DFT results

| crystal | system | theory | remark | log10 of the net rate per site in s⁻¹, ignoring competing reactions (150 °C) | log10 of the net rate per site in s⁻¹, ignoring competing reactions (250 °C) | log10 of the net rate per site in s⁻¹, ignoring competing reactions (350 °C) | log10 of the net rate per site in s⁻¹, ignoring competing reactions (450 °C) |
|---|---|---|---|---|---|---|---|
| methylated amorphous SiO2 (a model of SiOCH), with 2.8 Si-CH3 and 1.4 OH per nm², carrying the product of O-H* + MoOCl4 → O-MoOCl3* + HCl | reaction MoOCl3* + H2 → MoHOCl2* + HCl, 1.45 nm² cell, gas at 10 Pa | transition-state theory on r2SCAN+rVV10 | not checked against measurements; one patch of a glass that a learned potential made; the reference surface relaxed to a lower form; the slab may have a lower form | -11.3 | -8.7 | -6.9 | -5.6 |